First-principles data

[GGA-PBEsol] Ag2SiSe3 (space group Cmc21), (100) surface, 12.0 Å film: E_vac − E_VBM = 5.38 eV
[WC] AlCuSeTe (space group Cc), (010) surface, d_slab = 8.2 Å: E_vac − E_VBM = 5.02 eV
[r2SCAN+D3(BJ)] Se10Sn2TiZr2 (space group C2/m), two-dimensional crystal, 1 monolayer: E_vac − E_VBM = 6.00 eV
[LDA] PoGa2Se4 (space group I4/m), (100) surface, 11.3 Å film: E_vac − E_VBM = 5.37 eV
[HSEsol] Mg2Pb3S4Se (space group R-3m), (11-20) surface, 6.0 Å film: E_vac − E_VBM = 5.01 eV
[GGA-PBEsol] ScSe2, Y_{Sc} center in a sheet, 1 out of 12: E_vac − E_VBM = 5.95 eV
[r²SCAN] In2O6SnSr, (11-20) thin film, around 11 Å in thickness, indices relative to the ordered structure's axes, outermost O exchanged for Se: E_vac − E_VBM = 6.53 eV
[LDA] Al2SeSi (space group I-42d), (110) surface, d_slab = 10.1 Å: E_vac − E_VBM = 5.29 eV
[r²SCAN] SrGeF, (11-20) film, about 8 Å thick (on the ordered crystal's own axes): E_vac − E_VBM = 3.36 eV
[GGA-PBEsol] ordered Ba0.5Sr0.5Te (space group R3m), (11-20) surface, d_slab = 11.7 Å: E_vac − E_VBM = 4.10 eV
[r²SCAN] AuRbS2Se (space group C2/c), (110) surface, d_slab = 10.9 Å: E_vac − E_VBM = 5.39 eV
[rVV10] GaI4Y (space group C2/m), two-dimensional crystal, 3-layer: E_vac − E_VBM = 5.43 eV
[rVV10] TeSe2 (space group R-3m), sheet, 3 layers: E_vac − E_VBM = 5.69 eV
[GGA-PBEsol] RbO3 (space group P21/c), (010) surface, 11.3 Å film: E_vac − E_VBM = 4.04 eV
[HSE] Ge3SSeTe (space group Cm), (010) surface, d_slab = 4.0 Å: E_vac − E_VBM = 5.26 eV
[HSEsol] CdGe2O5 (space group P-1), (100) surface, 9.7 Å film: E_vac − E_VBM = 7.98 eV
[r2SCAN+D3(BJ)] CdI4V (space group C2/m), two-dimensional crystal, 2-layer: E_vac − E_VBM = 5.39 eV
[HISS] S4SnZr (space group Pmc21), two-dimensional crystal, 2-layer: E_vac − E_VBM = 7.71 eV
[SG4] Bi2Sb2Se3Te3 (space group P2/m), two-dimensional crystal, 2-layer: E_vac − E_VBM = 5.03 eV
[LDA] BaMgO2 (space group Pnma), (010) surface, d_slab = 6.9 Å (remark: doubtful: the cells may differ in a second way, such as a distortion that only some of them made, so their differences needn't come from the stated change): E_vac − E_VBM = 4.54 eV
[r2SCAN+rVV10] Ga2MgTe4 (space group R-3m), two-dimensional crystal, 2-layer: E_vac − E_VBM = 4.69 eV
[r²SCAN] SrMg3SnN4 (space group Cm), (010) surface, 6.9 Å film: E_vac − E_VBM = 4.07 eV
[HSEsol] La2PAs (space group R-3m), (11-20) surface, 4.3 Å film (remark: doubtful: this k-mesh is coarse for a metal): E_vac − E_VBM = 3.93 eV
[r²SCAN] Cs2PbS4Zn2 (space group C2/m), (010) surface, d_slab = 6.1 Å: E_vac − E_VBM = 3.25 eV